Compound & Symmetry & Method & Result \\
\hline
monoclinic bismuth platinum titanium oxide (BiPtTiO$_6$) & C2, #5 & r2SCAN+rVV10 & mass per unit volume 8.73 g cm⁻³; formation energy with respect to competing phases 75 meV per atom; cohesive energy per atom 5.13 eV/atom \\
P2Se3 & P21/c & r2SCAN+rVV10 & mass per unit volume 3.93 g cm⁻³; formation energy with respect to competing phases -2 meV per atom; cohesive energy per atom 3.11 eV/atom \\
Mn3Co2Ga & Cmmm & r²SCAN & mass per unit volume 7.79 g cm⁻³; formation energy with respect to competing phases 15 meV per atom; cohesive energy per atom 3.90 eV/atom; N(E$_F$) 0.48 per eV per atom \\
trigonal MgTi$_2$CN$_2$ & P-3m1, #164 & r²SCAN & mass per unit volume 4.47 g cm⁻³; formation energy with respect to competing phases 38 meV per atom; cohesive energy per atom 6.06 eV/atom; N(E$_F$) 0.09 per eV per atom \\
BiRh3S6 & P212121 & r2SCAN+rVV10 & mass per unit volume 6.46 g cm⁻³; formation energy with respect to competing phases 41 meV per atom; cohesive energy per atom 4.41 eV/atom \\
Tm2GeTe4 & P2 & r2SCAN+rVV10 & mass per unit volume 6.98 g cm⁻³; formation energy with respect to competing phases 41 meV per atom \\
monoclinic hafnium titanium oxide (HfTi$_2$O$_5$) & Cc, #9 & r2SCAN+U & mass per unit volume 6.46 g cm⁻³; formation energy with respect to competing phases 43 meV per atom \\
triclinic Mg$_4$BeSi$_5$F$_{30}$ & P1, #1 & r²SCAN & mass per unit volume 3.07 g cm⁻³; formation energy with respect to competing phases 26 meV per atom; cohesive energy per atom 5.06 eV/atom \\